[r2SCAN] Zr₅S₄ [I4/m, No. 87]: occupation n_4d per Zr atom = 3.2, occupied Zr 4d band center relative to the Fermi level = -2.34 eV, occupation n_3p per S atom = 4.5, occupied S 3p band center relative to the Fermi level = -4.94 eV
[r2SCAN+U] Rb₂LiFeF₆ [Fm3̄m, No. 225]: bulk modulus K = 50 GPa
[r2SCAN] SrZr₂F₁₁ [Ibam, No. 72]: magnetization M = 0.1 μ_B/atom
[r2SCAN+rVV10] Rb₄AtBr₃ [Cmmm, No. 65]: minimum Rb–Br interatomic distance = 3.39 Å, minimum Rb–At interatomic distance = 3.62 Å
[r2SCAN] Ca₂Rh₅GaSi₂ [P4/mbm, No. 127]: Bader partial charge averaged over Ca sites = 1.34 e, Bader partial charge averaged over Rh sites = -0.91 e, Bader partial charge averaged over Ga sites = 0.36 e, Bader partial charge averaged over Si sites = 0.76 e
[r2SCAN+rVV10] Ti2IrSe6 [C2/m]: Im ε_inter at ħω = 3 eV = 9.3, Im ε_inter at ħω = 5 eV = 7.4
[r2SCAN+U] TlIn₂NpBr₆ [R3, No. 146]: Bader partial charge averaged over Tl sites = 0.72 e, Bader partial charge averaged over In sites = 0.75 e, Bader partial charge averaged over Np sites = 1.99 e, Bader partial charge averaged over Br sites = -0.70 e
[r2SCAN] Gd2CI [P63/mmc]: mean Bader atomic volume of gadolinium = 18.7 Å³, mean Bader atomic volume of carbon = 20.4 Å³, mean Bader atomic volume of iodine = 36.7 Å³